Calculated properties

Crystal; System; Theory; Remark; Mean length of the bonds involved in the stretch [Å]; Cartesian interatomic force constant along the bond [eV/Å²]
alpha-cristobalite SiO₂ (101) surface carrying 4.9 × 10¹⁴ single silanols/cm²; band of the Mo-Cl stretch of Cl bonded to Mo (one mode per cell) at the reacting site after the step O-MoCl4* + BEt3 → O-MoEtCl3* + BEt2Cl (earlier: MoCl5 binds at O-H and loses Cl as HCl), 1.6 nm² supercell; r2SCAN+rVV10; the product may have lower forms; 2.309; 10.5